We ran optB88-vdW//r2SCAN+rVV10 on the reaction [C6H4N3]* + Ru(EtCp)2 → EtCp* + [C6H4N3]Ru(EtCp)* (Ru(EtCp)2 = bis(ethylcyclopentadienyl)ruthenium) at a full inhibitor layer of benzotriazole (bound by benzotriazole → C6H4N3* + ½ H2; 5.0 per nm²) on TiN (100), bare (1.78 nm² surface unit cell) (remark: not checked against measurements; a surface atom is drawn up, over an unknown barrier; from a constrained structure, not a true saddle; its electronic state is in doubt) and found that its transition-state energy (relative to the separated reactants) is 11.86 eV and its activation barrier (from the adsorbed state) is 12.76 eV.
When hexagonal LuPdAl (space group P-62m) is calculated with LAK (remark: not checked against measurements; the lattice has imaginary phonons at 295 K in one or more functionals), the Fermi surface area summed over both spins is 25.3 Å⁻², the mean Fermi velocity is 5.95 ×10⁵ m/s and the density of states at the Fermi level is 0.548 states/(eV atom).
When the YH(OH)⁺ + H dissociation channel of the isolated, rearranged YH2(OH)⁺ ion is calculated with ωB97M-V//ωB97X-D3(BJ) (remark: not checked against measurements), the dissociation energy at 0 K is 1.74 eV.
When a Ga atom (neighbours O at 1.81, 1.83 and 1.92 Å; H at 1.65 Å; nearest metal Zn at 3.06 Å; 1.65 Å from the defect) at an O vacancy holding two H (charge +2; as one H on metal and a hydroxyl; the missing O was bonded to 1 In, 1 Ga and 2 Zn; nearest metals Ga at 1.9 Å, Zn at 2.1 Å, Zn at 2.5 Å, In at 2.6 Å and Ga at 3.5 Å) in amorphous InGaZnO4 generated with a cooling rate of 3 K/ps is calculated with r2SCAN ΔSCF (remark: not checked against measurements; a learned potential made the glass; includes a lasting rearrangement of the glass; without the cell's charged background, about 0.2 eV higher per unit of positive charge), the core-level Ga 2p binding-energy shift (relative to its element's mean in the defect-free film) is -0.05 eV.
We ran HISS on interstitial H in amorphous In-Ga oxide (In:Ga = 1:2) (180-atom sample no. 5) (remark: a learned potential made the glass; the activation energy is too high, to judge by measurements) and found that its long-range migration barrier from the deepest site (charge +1) is 1.49 eV.
When pinacolborane adsorbed on amorphous Al2O3 with 7.2 OH per nm² (1.11 nm² cell) is calculated with optB88-vdW//r2SCAN+rVV10 (remark: not checked against measurements; includes a surface proton's move; one patch of a glass that a learned potential made; the slab has a lower form), the molecular adsorption energy (negative if bound) is -1.29 eV.
When interstitial Al in Al4Ca (space group I4/mmm) is calculated with PBEsol + transition-state theory with r2SCAN vibrations (remark: the same calculation in r2SCAN missed its lab check on diffusion in compounds), the log10 of the defect's own diffusion coefficient in cm²/s at 300 °C (along c) is -7.0.
When the reaction SiCl2I2* → SiCl2I* + I* on Si-terminated ZrSi2(021) (axes c < a < b) is calculated with harmonic transition-state theory on optB88-vdW//rev-vdW-DF2 (remark: the same calculation in rev-vdW-DF2 missed its lab check on barriers; the saddle is mainly another motion than the bond's breaking), the log10 of the forward rate constant in s⁻¹ (200 °C) is 12.4, the log10 of the forward rate constant in s⁻¹ (300 °C) is 12.3, the log10 of the forward rate constant in s⁻¹ (400 °C) is 12.2, the log10 of the backward rate constant in s⁻¹ (300 °C, per site at unit coverages) is -2.4 and the log10 of the reaction probability per collision from the gas (300 °C) is 0.0.